We ran DFT-PBEsol on Na2AuGaF6 in C2/m (+0.5% biaxial strain in the (100) plane) (remark: doubtful) and found that its hole eff. mass (directional harmonic avg.) is 4.891 m_e.

We ran r2SCAN+D3(BJ) on PSeF3 in Pmn21 (at 8 GPa) and found that its hole eff. mass (directional harmonic avg.) is 1.034 m_e.

When hexagonal CdSe (+4.5% shear strain between [0001] and [11-20]) is calculated with EV93, the hole eff. mass (directional harmonic avg.) is 0.338 m_e. In the lab, unstrained CdSe (P63mc) shows a hole mass of 0.6 m_e.

When Na2PdO3 in C2/m is calculated with DFT-PBEsol (remark: doubtful), the hole eff. mass (directional harmonic avg.) is 2.044 m_e.

When BeCd6S7 in R3m is calculated with DFT-r2SCAN, the hole eff. mass (directional harmonic avg.) is 0.509 m_e.

We ran DFT-r2SCAN on Mg2Zn3SSe4 in R3m (-1.5% biaxial strain in the (10-10) plane) and found that its hole eff. mass (directional harmonic avg.) is 0.446 m_e, its strain energy is 3.628 meV per atom and its half-trace of the in-plane stress tensor (compression negative) is -1.597 GPa.

We ran DFT-r2SCAN on ramsdellite TiO2 in Pnma (+3% uniaxial strain along [010], other dimensions held) and found that its hole eff. mass (directional harmonic avg.) is 1.628 m_e, its strain energy is 11.10 meV per atom and its tension-positive uniaxial stress is 10.07 GPa. In experiments on unstrained TiO2 (anatase, I41/amd), the hole mass is 0.8 m_e.

When Al4CO4 in Cmc21 (+2.25% shear strain between [010] and [100]) is calculated with DFT-PBEsol (remark: doubtful), the hole eff. mass (directional harmonic avg.) is 5.516 m_e.

When Na2TlPTe4 in I-42m is calculated with DFT-r2SCAN, the hole eff. mass (directional harmonic avg.) is 0.695 m_e.

When MgCdZnSe3 in Imm2 is calculated with HLE17, the hole eff. mass (directional harmonic avg.) is 0.516 m_e.

We ran DFT-PBEsol on CsCl-type MgO (at 8 GPa) and found that its hole eff. mass (directional harmonic avg.) is 1.108 m_e.

When SiP2O7 in P63/m (-1% biaxial strain in the (0001) plane) is calculated with DFT-PBEsol, the hole eff. mass (directional harmonic avg.) is 1.869 m_e, the strain energy is 1.441 meV per atom and the half-trace of the in-plane stress tensor (compression negative) is -1.485 GPa.

We ran DFT-PBEsol on Al4P3As in R3m (on the lattice of Ga4P3As) and found that its hole eff. mass (directional harmonic avg.) is 0.342 m_e.

We ran DFT-PBEsol on Cs2Rb2KCuSb2 in R-3m (-2% biaxial strain in the (10-10) plane) and found that its hole eff. mass (directional harmonic avg.) is 1.222 m_e, its strain energy is 2.905 meV per atom and its half-trace of the in-plane stress tensor (compression negative) is -0.561 GPa.

When BaHfS3 in R-3 is calculated with DFT-PBEsol (remark: doubtful), the hole eff. mass (directional harmonic avg.) is 0.690 m_e.

When Rb2SBr4 in I4/mmm is calculated with DFT (LDA) (remark: doubtful), the hole eff. mass (directional harmonic avg.) is 6.736 m_e.

When ZnS in P3m1 is calculated with DFT-r2SCAN, the hole eff. mass (directional harmonic avg.) is 0.426 m_e. In the lab, ZnS (phase not stated) shows a hole mass of 0.58 m_e.

We ran TASK on PdSeBr in C2/m (remark: doubtful) and found that its hole eff. mass (directional harmonic avg.) is 1.065 m_e.

We ran DFT-PBEsol on YNbSe4 in I41/a (at 2 GPa) (remark: doubtful: the gap is so narrow that the bands may be inverted) and found that its hole eff. mass (directional harmonic avg.) is 0.693 m_e.

We ran BLYP on β-tridymite SiO2 in P63/mmc (+2.4% shear strain between [1-100] and [0001]) (remark: doubtful) and found that its hole eff. mass (directional harmonic avg.) is 1.499 m_e.

When HfZr2Se6 in P-31c (+2% biaxial strain in the (0001) plane, other dimensions held) is calculated with GLLB-SC, the hole eff. mass (directional harmonic avg.) is 0.651 m_e.

When Mg2Pb3S3Se2 in Imm2 (at 8 GPa) is calculated with DFT-PBEsol (remark: doubtful: the gap is so narrow that the bands may be inverted), the hole eff. mass (directional harmonic avg.) is 0.202 m_e.

When CAsF5N2OSe2 in P21/c is calculated with r2SCAN+D3(BJ) (remark: doubtful), the hole eff. mass (directional harmonic avg.) is 5.507 m_e.

When 2H-BaNiO3 in P63/mmc (+1% biaxial strain in the (11-20) plane) is calculated with DFT-PBEsol, the hole eff. mass (directional harmonic avg.) is 2.039 m_e, the strain energy is 1.486 meV per atom and the half-trace of the in-plane stress tensor (compression negative) is 2.086 GPa.

When NaCaLuH6 in P-6 (+1.6% biaxial strain in the (11-20) plane) is calculated with DFT-PBEsol (remark: doubtful), the hole eff. mass (directional harmonic avg.) is 1.195 m_e.

When chalcopyrite CuAlS2 (+0.5% biaxial strain in the (001) plane) is calculated with DFT-PBEsol, the hole eff. mass (directional harmonic avg.) is 0.653 m_e, the strain energy is 0.234 meV per atom and the half-trace of the in-plane stress tensor (compression negative) is 0.481 GPa. Experiment gives unstrained CuAlS2 (I-42d) a hole mass of 1.1 m_e (single crystal, heavy holes, topmost valence band V1, from exciton translation mass 1.0-1.3, exciton reflectivity analysis).

When ScHfNO2 in I212121 (+1% biaxial strain in the (001) plane) is calculated with mBEEF, the hole eff. mass (directional harmonic avg.) is 0.959 m_e.

We ran optB86b-vdW on Ar in Im-3m (at 2 GPa) (remark: doubtful) and found that its hole eff. mass (directional harmonic avg.) is 1.849 m_e.

We ran DFT (LDA) on C34H24Te2 in C2/c and found that its hole eff. mass (directional harmonic avg.) is 1.063 m_e.

We ran r2SCAN+D3(BJ)-ATM on C6H11NO2 in P-1 (+1% uniaxial strain along [010]) (remark: doubtful: a label or description may not fit the structure that was computed) and found that its hole eff. mass (directional harmonic avg.) is 4.326 m_e and its tension-positive uniaxial stress is 0.206 GPa.

When Cd2ZnS2Se in P3m1 (at 1.5 GPa) is calculated with DFT-r2SCAN, the hole eff. mass (directional harmonic avg.) is 0.366 m_e.

We ran DFT-r2SCAN on RbNa2Bi in Pmmn (remark: doubtful: the gap is so narrow that the bands may be inverted) and found that its hole eff. mass (directional harmonic avg.) is 0.165 m_e.